First-principles data

According to PBEsol, Pt₂Zn₂Ge [P3̄m1, No. 164] has a ρ0 × λ (∥ c) of 15.08 10⁻¹⁶ Ω m².

According to r2SCAN, CaPtP [I4₁md, No. 109] has a ρ0 × λ (∥ c) of 26.03 10⁻¹⁶ Ω m².

According to optB88-vdW, SrYAg₂ [P4/mmm, No. 123] has a ρ0 × λ (∥ c) of 13.70 10⁻¹⁶ Ω m².

At the r2SCAN level, YTaC₂ [R3̄m, No. 166] shows a ρ0 × λ (∥ c) of 26.48 10⁻¹⁶ Ω m².

According to PBEsol, La₂SbO₂ [I4/mmm, No. 139] has a ρ0 × λ (∥ c) of 9104 10⁻¹⁶ Ω m².

According to PBEsol, Sr₂RhAg [P4/mmm, No. 123] has a ρ0 × λ (∥ c) of 27.84 10⁻¹⁶ Ω m².

According to r2SCAN, LuCo₂BGe [I4mm, No. 107] (in the LaCo₂BGe lattice) has a ρ0 × λ (∥ c) of 10.38 10⁻¹⁶ Ω m².

At the r2SCAN level, BaPt₂Ga₂ [I4/mmm, No. 139] shows a ρ0 × λ (∥ c) of 27.84 10⁻¹⁶ Ω m².

According to r2SCAN, La₂NiGaC [P4/mmm, No. 123] has a ρ0 × λ (∥ c) of 10.90 10⁻¹⁶ Ω m².

According to PBEsol, TaZnAl [P4/nmm, No. 129] (in the TaAuAl lattice) has a ρ0 × λ (∥ c) of 22.36 10⁻¹⁶ Ω m².

At the r2SCAN level, Mg₃AgZn₂ [P4/mmm, No. 123] shows a ρ0 × λ (∥ c) of 11.96 10⁻¹⁶ Ω m².

According to r2SCAN, Pd2PtAl3 [P4/mmm] has a ρ0 × λ (∥ c) of 10.68 10⁻¹⁶ Ω m².